DFT results

gas-phase bond fission of CHF₂O yielding CHF₂ + O, parent molecule: difluoromethoxy radical | ωB97M-V//ωB97X-D3(BJ) (remark: not checked against measurements) | BDE at 0 K: 4.33 eV
gas-phase bond fission of CuCl(NH₂) yielding Cu(NH₂) + Cl | PBE0-D3(BJ)//ωB97X-D3(BJ) (remark: not checked against measurements; the double hybrid and the other functionals disagree) | BDE at 0 K: 3.65 eV
the gas-phase dissociation AlH(OSiH3) → AlH + SiH3O | PBE0-D3(BJ)//ωB97X-D3(BJ) (remark: not checked against measurements) | BDE at 0 K: 4.27 eV
gas-phase dissociation Ti(OEt) → Ti + OEt | CCSD(T)//ωB97X-D3(BJ) (remark: not checked against measurements; a ground state's spin is unsure; a structure keeps a stray imaginary mode) | BDE at 0 K: 3.90 eV
gas-phase bond fission of TaCl₄I yielding TaCl₄ + I | r2SCAN-D4//ωB97X-D3(BJ) (remark: not checked against measurements; includes a large, rough spin-orbit shift) | BDE at 0 K: 2.27 eV
gas-phase bond fission of GaCl₂(OH) yielding GaCl(OH) + Cl | B2GP-PLYP-D3(BJ)//ωB97X-D3(BJ) (remark: not checked against measurements) | BDE at 0 K: 4.17 eV
gas-phase dissociation GeMe2Cl → GeMe2 + Cl | CCSD(T)//ωB97X-D3(BJ) (remark: not checked against measurements; a structure keeps a stray imaginary mode) | BDE at 0 K: 3.09 eV
gas-phase dissociation HfBr(NMe2)3 → Hf(NMe2)3 + Br | r2SCAN-D4//ωB97X-D3(BJ) (remark: not checked against measurements) | BDE at 0 K: 5.02 eV
gas-phase bond fission of SeO₂F₂ yielding SeO₂F + F | ωB97M-V//ωB97X-D3(BJ) (remark: not checked against measurements) | BDE at 0 K: 3.35 eV
gas-phase bond fission of RuI(CO)₄ yielding Ru(CO)₄ + I | ωB97M-V//ωB97X-D3(BJ) (remark: not checked against measurements) | BDE at 0 K: 1.94 eV
the gas-phase dissociation tBuCl → tBu + Cl, parent molecule: tert-butyl chloride | r2SCAN-D4//ωB97X-D3(BJ) (remark: not checked against measurements) | BDE at 0 K: 3.38 eV
the gas-phase dissociation SnH2Me → SnH2 + CH3 | CCSD(T)//ωB97X-D3(BJ) (remark: not checked against measurements) | BDE at 0 K: 1.70 eV
the gas-phase dissociation ZrHF → ZrH + F | r2SCAN-D4//ωB97X-D3(BJ) (remark: not checked against measurements; a ground state's spin is unsure) | BDE at 0 K: 6.69 eV
gas-phase dissociation SnHEt3 → SnHEt2 + C2H5 | B2GP-PLYP-D3(BJ)//ωB97X-D3(BJ) (remark: not checked against measurements) | BDE at 0 K: 2.72 eV
the gas-phase dissociation AlMe2(NCO) → AlMe2 + NCO | CCSD(T)//ωB97X-D3(BJ) (remark: not checked against measurements) | BDE at 0 K: 5.50 eV
gas-phase dissociation SnMe3(OH) → SnMe2(OH) + CH3 | PBE0-D3(BJ)//ωB97X-D3(BJ) (remark: not checked against measurements) | BDE at 0 K: 2.83 eV
gas-phase dissociation SiH3(NHtBu) → SiH2(NHtBu) + H | B2GP-PLYP-D3(BJ)//ωB97X-D3(BJ) (remark: not checked against measurements) | BDE at 0 K: 3.74 eV
gas-phase bond fission of NiFCl yielding NiCl + F | PBE0-D3(BJ)//ωB97X-D3(BJ) (remark: not checked against measurements) | BDE at 0 K: 4.68 eV
gas-phase dissociation Ti(NCO)(OMe)3 → Ti(OMe)3 + NCO | r2SCAN-D4//ωB97X-D3(BJ) (remark: not checked against measurements) | BDE at 0 K: 4.52 eV
gas-phase dissociation WCl5(OEt) → WCl4(OEt) + Cl | ωB97M-V//ωB97X-D3(BJ) (remark: not checked against measurements; far from the other functionals) | BDE at 0 K: 2.07 eV
gas-phase dissociation TeMeBr → TeBr + CH3 | CCSD(T)//ωB97X-D3(BJ) (remark: not checked against measurements) | BDE at 0 K: 2.18 eV
gas-phase dissociation Ge(hmds) → Ge + hmds, hmds: bis(trimethylsilyl)amido | B2GP-PLYP-D3(BJ)//ωB97X-D3(BJ) (remark: not checked against measurements; an atom's spin-orbit lowering may be too small) | BDE at 0 K: 3.94 eV
gas-phase dissociation HfCp2Br2 → HfCpBr2 + Cp | PBE0-D3(BJ)//ωB97X-D3(BJ) (remark: not checked against measurements) | BDE at 0 K: 3.89 eV
CF₃OCHF₂ → CF₃O + CHF₂ (gas phase), parent molecule: difluoromethyl trifluoromethyl ether | B2GP-PLYP-D3(BJ)//ωB97X-D3(BJ) (remark: not checked against measurements) | BDE at 0 K: 4.41 eV
the gas-phase dissociation YMe → Y + CH3 | CCSD(T)//ωB97X-D3(BJ) (remark: not checked against measurements; an atom's spin-orbit lowering may be too small) | BDE at 0 K: 2.88 eV
gas-phase dissociation Pt(MeCp)Me2 → PtMe2 + MeCp | ωB97M-V//ωB97X-D3(BJ) (remark: not checked against measurements) | BDE at 0 K: 2.35 eV
the gas-phase dissociation PH(CF3) → PH + CF3 | CCSD(T)//ωB97X-D3(BJ) (remark: not checked against measurements) | BDE at 0 K: 2.81 eV
gas-phase bond fission of NiClBr yielding NiCl + Br | ωB97M-V//ωB97X-D3(BJ) (remark: not checked against measurements; an electronic state is unsure) | BDE at 0 K: 3.10 eV
gas-phase dissociation Te(vinyl)Cl → TeCl + C2H3 | PBE0-D3(BJ)//ωB97X-D3(BJ) (remark: not checked against measurements) | BDE at 0 K: 2.60 eV
gas-phase dissociation GaMe2(CH2Ph) → GaMe2 + CH2Ph | ωB97M-V//ωB97X-D3(BJ) (remark: not checked against measurements) | BDE at 0 K: 2.74 eV
the gas-phase dissociation BHF2 → BF2 + H | r2SCAN-D4//ωB97X-D3(BJ) (remark: not checked against measurements) | BDE at 0 K: 4.39 eV
gas-phase dissociation VO(OMe) → V(OMe) + O | ωB97M-V//ωB97X-D3(BJ) (remark: not checked against measurements; unsure, as CCSD(T) disagrees) | BDE at 0 K: 6.36 eV